First-principles data

Formula	Symmetry	Case	Theory	Result	experimental value
Zr₃WRu₂Si₃	Amm2	-	GGA-PBEsol	length of lattice vector a 3.499 angstrom; lattice parameter b 11.78 angstrom; lattice constant c 6.908 angstrom; crystallographic density D_x 8.679 g/cc; average nearest-neighbor distance ⟨d_NN⟩ 2.565 angstrom; shortest interatomic distance 2.421 angstrom	-
ordered Sn₀.₂₅Si₀.₇₅O₂	Cmmm	point defect Sb_Si (site 2 of 2), sublattice concentration 1/6	r²SCAN	length of lattice vector a 6.214 angstrom; lattice parameter b 6.450 angstrom; lattice constant c 5.775 angstrom; average of the 6 shortest interatomic distances from the doping site 2.066 angstrom; relative change in mean atomic volume 9.398 %	-
ordered Mg₀.₈Zn₀.₂O	Immm	point defect Cl_O (site 1 of 3), sublattice concentration 1/25	GGA-PBEsol	length of lattice vector a 3.030 angstrom; lattice parameter b 4.276 angstrom; lattice constant c 15.18 angstrom; average of the 6 shortest interatomic distances from the doping site 2.377 angstrom; relative change in mean atomic volume 4.309 %	-
ordered Mg₀.₅Zn₀.₅O	P-4m2	-	LDA	length of lattice vector a 3.216 angstrom; lattice constant c 4.428 angstrom	-
HfTiS4	P-3m1	-	r²SCAN+D3(BJ)	length of lattice vector a 3.523 angstrom; lattice constant c 11.53 angstrom	-
Se	P3121	Sb substituting for Se, 3.7% Sb	PBE+D3(BJ)	length of lattice vector a 4.088 angstrom; lattice constant c 5.116 angstrom; average of the 2 shortest interatomic distances from the doping site 2.653 angstrom; relative change in mean atomic volume 1.331 %	-
CdZrSb₂	P3m1	point defect Cu_Cd, Cu doping level: 25%	GGA-PBE	length of lattice vector a 4.741 angstrom; lattice constant c 6.068 angstrom; average of the 4 shortest interatomic distances from the doping site 2.699 angstrom; relative change in mean atomic volume -3.839 %	-
A-type lutetium(III) oxide	-	-	GGA-PBEsol	length of lattice vector a 3.563 angstrom; lattice constant c 5.718 angstrom; crystallographic density D_x 10.51 g/cc; average nearest-neighbor distance ⟨d_NN⟩ 2.215 angstrom; shortest interatomic distance 2.144 angstrom	Lu2O3 (cubic, Ia-3): density = 9.41 g/cm³ (298 K)
ordered Ge₀.₇₅Sn₀.₂₅	P3m1	point defect Mn_Ge (next to 1 Ge and 3 Sn), sublattice concentration 1/27	GGA-PBEsol	length of lattice vector a 4.117 angstrom; lattice constant c 6.949 angstrom; average of the 4 shortest interatomic distances from the doping site 2.521 angstrom; relative change in mean atomic volume -0.646 %	-
tetragonal barium peroxide	I4/mmm	-	GGA-PBEsol	length of lattice vector a 3.791 angstrom	a = 3.816, c = 6.851 Å (C11, tetragonal)
Li₅TaO₅	C2/m	point defect Hf_Ta, sublattice concentration 1/6	GGA-PBEsol	length of lattice vector a 9.707 angstrom; lattice parameter b 4.014 angstrom; lattice constant c 5.798 angstrom; average of the 6 shortest interatomic distances from the doping site 2.056 angstrom; relative change in mean atomic volume 0.768 %	-
HfZr₂N₃	P-3m1	point defect Nb_Zr (site 1 of 2), Nb doping level: 25%	GGA-PBE	length of lattice vector a 3.141 angstrom; lattice constant c 16.48 angstrom; average of the 6 shortest interatomic distances from the doping site 2.243 angstrom; relative change in mean atomic volume -2.124 %	-
wurtzite boron phosphide	-	-	GGA-PBEsol	length of lattice vector a 3.180 angstrom; lattice constant c 5.275 angstrom; crystallographic density D_x 3.004 g/cc; average nearest-neighbor distance ⟨d_NN⟩ 1.952 angstrom; mean separation ⟨d⟩ between phosphorus and its 4 closest neighbors 1.958 angstrom	BP (sphalerite, F-43m): density = 2.9 g/cm³ (low-temperature form)
ordered Mg₀.₇₅Zn₀.₂₅O	Pm-3m	-	r²SCAN	length of lattice vector a 4.218 angstrom	-
Ta₂VC₃	C2/m	point defect Pb_Ta, sublattice concentration 1/10	GGA-PBEsol	length of lattice vector a 5.391 angstrom; lattice parameter b 9.271 angstrom; lattice constant c 3.104 angstrom; average of the 6 shortest interatomic distances from the doping site 2.308 angstrom; relative change in mean atomic volume 2.668 %	-
HfSn₂S₅Se	Cm	-	PBE+D3(BJ)	length of lattice vector a 13.41 angstrom; lattice parameter b 3.668 angstrom; lattice constant c 8.717 angstrom; crystallographic density D_x 5.242 g/cc; average nearest-neighbor distance ⟨d_NN⟩ 2.569 angstrom; conventional-cell β 104.4 °	-